Task: estimate the optB88-vdW//r2SCAN+rVV10 result for MoCl5 adsorbed on a full inhibitor layer of pinacolborane (bound by HBpin + H* → BC6H12O2* + H2; 2.8 per nm²), less one molecule per cell, on amorphous SiO2 with 4.1 OH per nm² (1.45 nm² cell) (remark: not checked against measurements; one patch of a glass that a learned potential made; the slab has a lower form).
Answer: molecular adsorption energy (negative if bound) -0.98 eV